Compound & System & Theory & Remark & Result \\
\hline
amorphous InZnO_x (In/Zn = 5/1) & O atom (bonded to 3 In; 2.78 Å from the defect) at an O vacancy holding one H (charge +1; as H on metal; the missing O was bonded to 4 In; nearest metals In at 2.0 Å, In at 2.2 Å, In at 2.8 Å, In at 3.0 Å and In at 3.6 Å) & HSE06 on r2SCAN geometries & such values missed their lab check; a learned potential made the glass; the sign means little, as η is near 1 & C_Q (e²qQ/h) of ¹⁷O 4.98 MHz \\
amorphous InGaZnO$_4$ (a-InGaZnO$_4$) & O atom (bonded to 1 In, 1 Ga and 1 Zn; 3.05 Å from the defect) at an O vacancy holding one H (charge +1; as H on metal; the missing O was bonded to 2 Ga and 1 Zn; nearest metals Ga at 1.8 Å, Zn at 2.0 Å, Ga at 2.8 Å, In at 2.9 Å and In at 3.4 Å) & LAK on r2SCAN geometries & such values missed their lab check; a learned potential made the glass; includes a lasting rearrangement of the glass & C_Q (e²qQ/h) of ¹⁷O 4.87 MHz \\
amorphous indium gallium zinc oxide with an atomic ratio of In:Ga:Zn = 1:4:1 & O atom (bonded to 3 Ga and 1 Zn at 1.88 to 2.03 Å), melt-quench model no. 1, without defects & r2SCAN with semicore states & such values missed their lab check; a learned potential made the glass & C_Q (e²qQ/h) of ¹⁷O -2.58 MHz \\
amorphous indium gallium zinc oxide with an atomic ratio of In:Ga:Zn = 2:1:1 & O atom (bonded to 3 In and 1 Zn; 3.23 Å from the defect) at an O vacancy (charge +2; the missing O was bonded to 1 In, 2 Ga and 1 Zn; nearest metals Ga at 2.1 Å, Ga at 2.2 Å, In at 2.7 Å, Ga at 3.0 Å and Zn at 3.1 Å) & LAK on r2SCAN geometries & such values missed their lab check; a learned potential made the glass; includes a lasting rearrangement of the glass & C_Q (e²qQ/h) of ¹⁷O 4.36 MHz \\
amorphous In-Ga-Zn oxide (In:Ga:Zn = 5:1:6) & O atom (bonded to 1 Ga and 3 Zn; 2.72 Å from the defect) at an O vacancy holding two H (charge 0; as two H on metals; the missing O was bonded to 2 In and 1 Ga; nearest metals Ga at 1.8 Å, In at 2.1 Å, Zn at 3.0 Å, In at 3.2 Å and Zn at 3.4 Å) & HSE06 on r2SCAN geometries & such values missed their lab check; a learned potential made the glass; includes a lasting rearrangement of the glass & C_Q (e²qQ/h) of ¹⁷O 4.22 MHz \\
amorphous InZnO_x (In/Zn = 2/1) & O atom (bonded to 4 In; 3.67 Å from the defect) at interstitial H (charge +1; as a hydroxyl; nearest metals Zn at 2.7 Å, In at 2.7 Å, In at 2.9 Å, Zn at 3.0 Å and In at 3.2 Å) & DFT (r2SCAN) & such values missed their lab check; a learned potential made the glass & C_Q (e²qQ/h) of ¹⁷O -1.44 MHz; quadrupolar asymmetry 0.32 \\
amorphous In-Ga-Zn oxide (In:Ga:Zn = 1:2:1) & O atom (bonded to 1 In and 2 Ga at 1.86 to 2.15 Å), defect-free, quenched sample 4 & LAK on r2SCAN geometries & such values missed their lab check; a learned potential made the glass & C_Q (e²qQ/h) of ¹⁷O 4.54 MHz \\
amorphous indium gallium zinc oxide with an atomic ratio of In:Ga:Zn = 2:2:1 & O atom (bonded to 3 In and 1 Zn; 3.46 Å from the defect) at interstitial H (charge -1; as a hydroxyl; nearest metals Zn at 2.3 Å, Zn at 2.4 Å, Ga at 2.7 Å, Zn at 2.7 Å and Ga at 2.7 Å) & HSE06 on r2SCAN geometries & such values missed their lab check; a learned potential made the glass; the structure isn't a minimum in HSE06; metals trap two of the electrons, and in HSE06 such forms are almost never as stable as charge +1 & C_Q (e²qQ/h) of ¹⁷O -3.60 MHz \\
amorphous indium gallium zinc oxide with an atomic ratio of In:Ga:Zn = 3:1:2 & O atom (of a hydroxyl; neighbours Zn at 2.07 Å (which has 4 O), In at 2.12 Å (5 O); H at 0.981 Å; 0.98 Å from the defect) at interstitial H (charge +1; as a hydroxyl; nearest metals Zn at 2.4 Å, In at 2.7 Å, In at 2.7 Å, In at 2.7 Å and Ga at 3.4 Å) & LAK on r2SCAN geometries & such values missed their lab check; a learned potential made the glass & C_Q (e²qQ/h) of ¹⁷O 6.08 MHz; quadrupolar asymmetry 0.87 \\
amorphous indium gallium zinc oxide with an atomic ratio of In:Ga:Zn = 1:1:2 & O atom (bonded to 1 Ga and 2 Zn; 2.67 Å from the defect) at an O vacancy holding two H (charge 0; as two H on metals; the missing O was bonded to 1 In and 3 Zn; nearest metals Zn at 1.8 Å, In at 2.1 Å, Zn at 2.1 Å, Zn at 2.6 Å and Zn at 3.5 Å) & HSE06 on r2SCAN geometries & such values missed their lab check; a learned potential made the glass & C_Q (e²qQ/h) of ¹⁷O 4.96 MHz \\
amorphous indium gallium zinc oxide with an atomic ratio of In:Ga:Zn = 1:3:2 & O atom (bonded to 2 In and 2 Zn at 1.99 to 2.24 Å), melt-quench model no. 5, without defects & LAK on r2SCAN geometries & such values missed their lab check; a learned potential made the glass & C_Q (e²qQ/h) of ¹⁷O 1.81 MHz \\
amorphous indium gallium zinc oxide with an atomic ratio of In:Ga:Zn = 3:1:1 & O atom (bonded to 1 In, 1 Ga and 1 Zn; to 2 In, 1 Ga and 1 Zn without the defect; 2.15 Å from the defect) at an O vacancy (charge +2; the missing O was bonded to 2 In, 1 Ga and 1 Zn; nearest metals Zn at 2.1 Å, In at 2.5 Å, In at 2.5 Å, Ga at 2.7 Å and In at 3.5 Å) & DFT (r2SCAN) & such values missed their lab check; a learned potential made the glass; includes a lasting rearrangement of the glass & C_Q (e²qQ/h) of ¹⁷O 4.84 MHz; quadrupolar asymmetry 0.24 \\
amorphous indium gallium zinc oxide with an atomic ratio of In:Ga:Zn = 1:1:4 & O atom (bonded to 1 Ga and 2 Zn; 2.69 Å from the defect) at an O vacancy holding two H (charge 0; as two H on metals; the missing O was bonded to 1 In and 3 Zn; nearest metals Zn at 1.9 Å, Zn at 2.1 Å, Zn at 2.3 Å, In at 2.6 Å and Zn at 3.1 Å) & DFT (r2SCAN) & such values missed their lab check; a learned potential made the glass & C_Q (e²qQ/h) of ¹⁷O 5.15 MHz; quadrupolar asymmetry 0.61 \\
amorphous In-Ga-Zn oxide (In:Ga:Zn = 4:2:3) & O atom (bonded to 2 In, 1 Ga and 1 Zn; to 1 In, 1 Ga and 1 Zn without the defect; 2.61 Å from the defect) at an O vacancy holding two H (charge 0; as two H on metals; the missing O was bonded to 3 In and 1 Zn; nearest metals Zn at 2.1 Å, In at 2.2 Å, In at 2.3 Å, In at 2.5 Å and Zn at 3.1 Å) & LAK on r2SCAN geometries & such values missed their lab check; a learned potential made the glass & C_Q (e²qQ/h) of ¹⁷O 2.03 MHz \\
amorphous GaZnO_x (Ga/Zn = 1/2) & O atom (bonded to 1 Ga and 3 Zn; 3.18 Å from the defect) at an O vacancy holding one H (charge -1; as H on metal; the missing O was bonded to 4 Zn; nearest metals Zn at 1.6 Å, Zn at 1.8 Å, Zn at 1.9 Å, Zn at 2.1 Å and Zn at 2.9 Å) & DFT (r2SCAN) & such values missed their lab check; a learned potential made the glass; it may ionize in a larger cell; metals trap two of the electrons, and in HSE06 such forms are almost never as stable as charge +1; the sign means little, as η is near 1 & C_Q (e²qQ/h) of ¹⁷O 3.18 MHz; quadrupolar asymmetry 0.92 \\
amorphous indium gallium zinc oxide with an atomic ratio of In:Ga:Zn = 5:1:3 & O atom (bonded to 1 In and 2 Zn; to 2 In and 2 Zn without the defect; 3.71 Å from the defect) at an O vacancy holding two H (charge +2; as one H on metal and a hydroxyl; the missing O was bonded to 2 In and 1 Zn; nearest metals In at 2.0 Å, In at 2.1 Å, Zn at 2.3 Å, In at 3.2 Å and Zn at 3.3 Å) & LAK on r2SCAN geometries & such values missed their lab check; a learned potential made the glass & C_Q (e²qQ/h) of ¹⁷O -3.33 MHz \\
amorphous indium gallium zinc oxide with an atomic ratio of In:Ga:Zn = 2:1:2 & O atom (bonded to 2 In and 1 Ga at 1.86 to 2.12 Å), melt-quench model no. 2, without defects & LAK on r2SCAN geometries & such values missed their lab check; a learned potential made the glass & C_Q (e²qQ/h) of ¹⁷O 4.09 MHz \\
amorphous Ga-Zn oxide (Ga:Zn = 5:1) & O atom (bonded to 3 Ga; 3.77 Å from the defect) at interstitial H (charge -1; as H on metal; nearest metals Ga at 1.7 Å, Ga at 2.0 Å, Ga at 2.2 Å, Ga at 2.7 Å and Ga at 2.9 Å) & DFT (r2SCAN) & such values missed their lab check; a learned potential made the glass; usually not the lowest form at this charge & C_Q (e²qQ/h) of ¹⁷O 5.28 MHz; quadrupolar asymmetry 0.30 \\
amorphous InGaO_x (In/Ga = 1/2) & O atom (bonded to 1 In and 2 Ga; 2.75 Å from the defect) at an O vacancy (charge 0; the missing O was bonded to 2 In and 2 Ga; nearest metals Ga at 1.5 Å, In at 1.9 Å, In at 2.3 Å, Ga at 2.5 Å and Ga at 3.4 Å) & DFT (r2SCAN) & such values missed their lab check; a learned potential made the glass & C_Q (e²qQ/h) of ¹⁷O 5.65 MHz; quadrupolar asymmetry 0.23 \\